* Ag-doped Σ7 (321)[-111] symmetric tilt grain boundary of fcc Cu, substitutional at Cu site, 4.18 solute atoms/nm²: PBEsol + Landauer transport (remark: the same calculation in r2SCAN missed its lab check on pure metals' clean boundaries; the solute changed the boundary's structure; may not be converged) RA_doped − RA_clean 0.029 fΩ m², RA 0.184 fΩ m², R̄ 17.4 %, ballistic Landauer conductance per unit area 0.9458 ×10¹⁵ S/m²
* gas-phase DEA channel AgCl(CO) + e⁻ → Ag(CO)⁻ (as loosely bound fragments) + Cl: B2GP-PLYP-D3(BJ)//ωB97X-D3(BJ) (remark: not checked against measurements) Eth (thermochemical, 0 K) 3.05 eV
* fluorinated α-Al2O3(0001), with 15.3 bridging F per nm², band of the Al-F stretch of F bonded to two Al (mixed with the skeletal bend at Al bonded to three F and three O; motion of the slab's own bonds; 20 modes per cell), supercell cross-section 1.4 nm²: r2SCAN+rVV10 mean length of the bonds involved in the stretch 1.758 Å, Cartesian interatomic force constant along the bond 12.7 eV/Å², assigned motion's contribution to the vibrational band 52 %
* process RuO3F2(g) + e⁻ → RuO3F(g) + F⁺(g) + 2e⁻: PBE0-D3(BJ)//ωB97X-D3(BJ) (remark: not checked against measurements; the double hybrid and the other functionals disagree) Eth (thermochemical, 0 K) 19.13 eV
* adsorbate-free Si(001)-(2×1) with one Ga atom immediately below the reaction site, reaction PH3(g) → PH2* + H* (dissociative adsorption) at the two atoms of one dimer (bare Si and bare Si), periodic surface cell, 2.36 nm²: r2SCAN+rVV10 (remark: this method missed its lab check on barriers) ETS relative to separated reactants -0.56 eV, Ea,rev 1.76 eV
* Al(acac) adsorbed on Al-terminated θ-CuAl2(001) precovered with 10.9 O per nm², 1.46 nm² cell, acac: acetylacetonate: optB88-vdW//rev-vdW-DF2 (remark: the same calculation in rev-vdW-DF2 missed its lab check on clean surfaces; the surface itself rearranges; the layer rearranges into a lower form than its reference; may include a further rebuilding of the surface) E_f (vs. Al(s), CH4(g), H2O(g), H2(g)) 2.01 eV, adsorption energy relative to that on the clean surface (positive = destabilized) -0.52 eV
* surface step SiCl2N(CH3)2(ads) → SiClN(CH3)2(ads) + Cl(ads) on CsCl-structured RuSi(110) with mixed Ru/Si termination: optB88-vdW//rev-vdW-DF2 (remark: not checked against measurements) reaction energy with each species adsorbed separately 0.25 eV
* Ga-doped polar orthorhombic Hf0.5Zr0.5O2 (Pca2₁) with Ga on 6.25% of cation sites and charge-compensating vacancies on 1.56% of O sites, (111) film, +2% biaxial strain, Hf15Zr15Ga2O63 SQS cell, single domain, axis 1 = long axis, axis 3 ∥ P (fluorite reference): PBEsol (remark: not checked against measurements) e31 -2.64 C/m2, e32 -2.04 C/m2, e15 -0.45 C/m2, e24 0.81 C/m2
* amorphous SiO2 surface bearing 4.1 OH groups per nm², bis(ethylcyclopentadienyl)ruthenium adsorbed on a full inhibitor layer of butanoic acid (bound by nPrCOOH + OH* → C4H7O2* + H2O; 3.4 per nm²), less one molecule per cell,, simulation cell cross-section 1.45 nm²: transition-state theory on r2SCAN+rVV10 (remark: not checked against measurements; one patch of a glass that a learned potential made; the slab has a lower form; with estimated vibrations) Ea(molecular desorption, 250 °C) in the Arrhenius rate law 0.70 eV, log10(A_des / s⁻¹) for molecular desorption at 250 °C 18.2, log10(k_des/s⁻¹) for molecular desorption at 150 °C 9.9, log10(k_des/s⁻¹) for molecular desorption at 250 °C 11.5, log10(k_des/s⁻¹) for molecular desorption at 350 °C 12.6
* Cu4Lu3Ge4 (space group Immm, No. 71), structure optimized with r2SCAN, axes chosen so that c > b > a: r2SCAN + spin-orbit coupling Fermi velocity averaged over the Fermi surface 6.66 ×10⁵ m/s
* gaseous AuCl(PH3)⁻, doublet, anion of: chloro(phosphine)gold: ωB97X-D3(BJ) (remark: the ion may have a lower form) r(Au-Cl) 2.387 Å, r(Au-P) 2.339 Å, angle Cl-Au-P 173 degrees
* molecular O2 at an interstitial site in a-In-Zn-O (In:Zn atomic ratio 2:1), charge -1, as a superoxide ion, with O bonded to In at 2.39 Å, In at 2.48 Å, and O bonded to In at 2.36 Å, In at 2.61 Å: r2SCAN (remark: a learned potential made the glass; in a larger cell the conduction band may take its electrons) O–O bond distance 1.323 Å, largest harmonic vibrational wavenumber with only the defect atoms free to move 1157 cm^-1, mean q_Bader of that O -0.42 e
* pseudomorphic Ru on clean Ti-terminated TiN(111): RPBE (remark: the same calculation in r2SCAN+rVV10 missed its lab check on wetting; the slab's magnetism may be an artefact) energy per atom to add ML 1, referenced to strain-free bulk metal (negative if wetting) -0.26 eV, energy change per atom on transferring metal from its unstrained bulk to monolayer 2 0.70 eV, energy change per atom on transferring metal from its unstrained bulk to monolayer 3 0.30 eV, surface energy change Δγ at 1 ML, with the film metal referenced to its bulk -0.54 J/m², binding energy per atom of the first monolayer relative to free atoms (positive = bound) 6.24 eV
* *OBO → *BO + *O over Ir(211): RPBE//rev-vdW-DF2 (remark: the barrier may be too low, as DFT didn't follow the whole path) activation barrier relative to the adsorbed reactant 1.33 eV
* Si4O5N2-covered Si(001), Si atom (bonded to 4 Si at 2.34 to 2.37 Å; 2.6 Å from the defect's centre; 7.5 Å into the Si from the interface) at interstitial H (charge -1; 7.9 Å into the Si from the interface) in a stack: PBEsol ΔSCF on HSE06 geometries (remark: atoms' shifts narrowly missed their lab check; one small model of the interface; the frozen core made Si's shifts 12% too large in test molecules) Si 2p core-level binding-energy shift ΔEB from the average peak position inside the pristine silicon -0.48 eV, initial-state contribution to the Si 2p core-level shift relative to the mean line position inside the defect-free Si -0.44 eV, Si 2p BE shift due to core-hole screening, relative to the mean line inside the Si in the absence of the defect -0.04 eV
* N(CH3)3 adsorbed on Al/Rh-terminated RhAl(110), cell cross-section 1.01 nm^2: optB88-vdW//rev-vdW-DF2 (remark: not checked against measurements) mean energy of adsorption per adsorbed species at 1.0 nm⁻² (more negative = stronger binding, zero = unbound) -1.12 eV, mean energy of adsorption per adsorbed species at 2.0 nm⁻² (more negative = stronger binding, zero = unbound) -1.04 eV, mean energy of adsorption per adsorbed species at 3.0 nm⁻² (more negative = stronger binding, zero = unbound) -0.81 eV